First-principles data

Hf2Zr5CN6 (space group Cm), -1.2% biaxial strain in the (001) plane by PET-OMat-S (machine-learned potential) -> E_strain 4.849 meV/atom, direction-averaged in-plane stress σip (positive for tension) -5.454 GPa
Ga4TeSe2S (space group R3m) by PBE+D3(BJ) -> softest optical mode frequency at q = 0 (negative if unstable) 20.70 1/cm